Simulation summary

Pd3Si4 [C2/m], +3% biaxial strain in the (100) plane by SOGGA11 (remark: doubtful: the average over energy may be far from the value at the Fermi level itself, and can even change the other way) -> DOS within ~0.2 eV of EF 0.375 states/eV per atom
ordered In2Se0.5S0.5 [Amm2, orthorhombic], (001) plane strained biaxially by +0.5% by PBEsol -> DOS within ~0.2 eV of EF 0.259 states/eV per atom, strain energy 0.140 meV/atom, mean biaxial stress (tension positive) 0.247 GPa
ordered LaNiSn0.5Si0.5As [P4mm, tetragonal] by WC -> DOS within ~0.2 eV of EF 0.605 states/eV per atom
YZn4In [Cmmm] by PBEsol -> DOS within ~0.2 eV of EF 0.307 states/eV per atom
Cu3Ga [Fm-3m, cubic] by r2SCAN -> DOS within ~0.2 eV of EF 0.256 states/eV per atom, average band velocity magnitude at EF 12.27 10⁵ m/s, Voigt–Reuss–Hill shear modulus 34.05 GPa, isotropic Young's modulus in the Voigt–Reuss–Hill (VRH) scheme 94.86 GPa, elastic modulus C11 151.2 GPa, elastic modulus C12 146.0 GPa
V5RhCd2 [P-4m2] by r2SCAN -> DOS within ~0.2 eV of EF 1.335 states/eV per atom
HfReSe3Te [P3m1] by rVV10 -> DOS within ~0.2 eV of EF 0.566 states/eV per atom, spin polarization near EF 59.93 %, Voigt–Reuss–Hill shear modulus 21.52 GPa, isotropic Young's modulus in the Voigt–Reuss–Hill (VRH) scheme 54.16 GPa, elastic modulus C11 94.62 GPa, elastic modulus C12 31.11 GPa
OSc2Y2 [P4/mmm, tetragonal], at p = 8 GPa by OFR2 -> DOS within ~0.2 eV of EF 0.979 states/eV per atom
Ni2YZn [Pmma, orthorhombic], shear strain of +3.6% between the [100] and [001] directions by OFR2 -> DOS within ~0.2 eV of EF 0.701 states/eV per atom
Ir3Si2 [P-3m1, trigonal], (0001) plane strained biaxially by +2% by r2SCAN+rVV10 -> DOS within ~0.2 eV of EF 0.195 states/eV per atom
Cu2TaW3 [Cmmm, orthorhombic], -3% uniaxial strain parallel to [010] by HSE06 -> DOS within ~0.2 eV of EF 0.525 states/eV per atom, strain energy 10.07 meV/atom, σ (uniaxial, tension positive) -7.728 GPa
Al4RhRu2 [R-3m, rhombohedral] by r2SCAN -> DOS within ~0.2 eV of EF 0.386 states/eV per atom, Voigt–Reuss–Hill shear modulus 68.99 GPa, isotropic Young's modulus in the Voigt–Reuss–Hill (VRH) scheme 182.7 GPa, elastic modulus C11 292.4 GPa, elastic modulus C12 124.3 GPa, elastic modulus C13 107.4 GPa
Ba2IrLaO6 [C2/m, monoclinic] by BEEF-vdW -> DOS within ~0.2 eV of EF 0.382 states/eV per atom, spin polarization near EF -98.26 %, largest local spin magnetic moment μ_spin 1.161 μB
Al4GaSiY2 [Amm2, orthorhombic], (001) plane strained biaxially by -1.5% by r2SCAN+SOC -> DOS within ~0.2 eV of EF 0.198 states/eV per atom
BNi4Pb [P4/mmm, tetragonal] by LDA -> DOS within ~0.2 eV of EF 0.605 states/eV per atom
AlB2N2P [Imm2] by mTASK -> DOS within ~0.2 eV of EF 0.104 states/eV per atom
In3BP3As [P3m1] by LDA -> DOS within ~0.2 eV of EF 0.067 states/eV per atom
InNi3S2Sn [R-3m, rhombohedral], (0001) plane strained biaxially by -1.5% by PBEsol -> DOS within ~0.2 eV of EF 0.484 states/eV per atom, strain energy 3.653 meV/atom, mean biaxial stress (tension positive) -2.641 GPa
Al2Cu [I41/amd, tetragonal] by PBEsol -> DOS within ~0.2 eV of EF 0.332 states/eV per atom, E − E(I4/mcm) 73.59 meV/atom
ordered ZrW0.5Mo0.5 [P4mm, tetragonal] by PBEsol -> DOS within ~0.2 eV of EF 0.988 states/eV per atom, average band velocity magnitude at EF 3.791 10⁵ m/s
NbSnZn2 [P4/mmm, tetragonal] by MS-B86bl -> DOS within ~0.2 eV of EF 0.583 states/eV per atom, average band velocity magnitude at EF 5.061 10⁵ m/s
GaNbCN [P-6m2], on the lattice of ScNbCN by rVV10 -> DOS within ~0.2 eV of EF 0.582 states/eV per atom
CrHf8 [I4/mmm, tetragonal] by HSE06 -> DOS within ~0.2 eV of EF 0.972 states/eV per atom
Br6NbV [Fm-3m, cubic], at p = 2 GPa by PBEsol -> DOS within ~0.2 eV of EF 0.633 states/eV per atom, spin polarization near EF -23.24 %, largest local spin magnetic moment μ_spin 2.182 μB